Task: estimate the vdW-DF-C09 result for Bi4SeS3Cl4 in No. 6 (remark: doubtful: the cell and its end members may not have kept one structure).
Answer: energy of mixing from BiSCl and BiSeCl in the Pnma structure 5.127 meV/atom